Simulation summary

EuCa2Sn4 in Immm | DFT-r2SCAN | density of states within about 0.4 eV of the Fermi level 0.708 states/eV per atom | spin polarisation near the Fermi level 42.66 % | largest spin moment on one atom 6.989 μB
(110)-oriented Cu2CdSiS2Se2 surface in Fmm2, slab thickness = 8.3 Å | HISS | calculated band gap 1.47 eV
Cd2HgSTe2 in I-4m2, neutral mercury on the sulfur site (Hg_S), pure-element reservoirs, 30-atom supercell | TM (remark: doubtful: it includes the strain energy of another functional's geometry) | formation energy 3.05 eV
ordered In0.8Ga0.2P in I-4, neutral hydrogen at an interstitial site (H_i), pure-element reservoirs, 30-atom supercell | r²SCAN+rVV10 (remark: doubtful: it includes the strain energy of another functional's geometry) | formation energy 1.97 eV